First-principles data

Within r²SCAN+rVV10//rev-vdW-DF2, SiClI* → SiCl* + I* on the Si-terminated NbSi2(10-12) surface (remark: not checked against measurements) is found to have a reaction energy at infinite separation of the adsorbed species of -1.10 eV.